Simulation summary

Calculations on Ge on P's site in zinc-blende InP (F-43m) (charge -1) with r2SCAN yield an isotropic on-site force constant of Ge of 11.2 eV/Å². With HSE06, we obtain for Ge on Ga's site in ZnInGaO4 (R3m) (ordered model, charge +1) an on-site IFC of Ge (softest axis) of 25.9 eV/Å², an on-site force constant of Ge along the intermediate principal axis of 33.0 eV/Å² and an on-site force constant of Ge along the stiffest direction of 33.0 eV/Å². Calculations on Ge on Si's site in 4H-SiC (P63mc) (4H polytype, hexagonal (h) Si site, neutral) with PBEsol yield an on-site IFC of Ge (softest axis) of 23.6 eV/Å², an on-site force constant of Ge along the intermediate principal axis of 24.4 eV/Å² and an on-site force constant of Ge along the stiffest direction of 24.4 eV/Å². Calculations on a germanium substitutional on aluminum (Ge_{Al}) in α-alumina (charge state -1) with PBEsol yield an on-site IFC of Ge (softest axis) of 9.8 eV/Å², an on-site force constant of Ge along the intermediate principal axis of 15.0 eV/Å² and an on-site force constant of Ge along the stiffest direction of 15.0 eV/Å². With r2SCAN, we obtain for a germanium substitutional on magnesium (Ge_{Mg}) in magnesium oxide (charge state +2) an isotropic on-site force constant of Ge of 27.5 eV/Å². Calculations on a germanium substitutional on boron (Ge_{B}) in zinc-blende boron phosphide (F-43m, cubic) (charge state +1) with PBEsol (remark: from a small supercell, whose images affect the defect strongly) yield an isotropic on-site force constant of Ge of 21.9 eV/Å².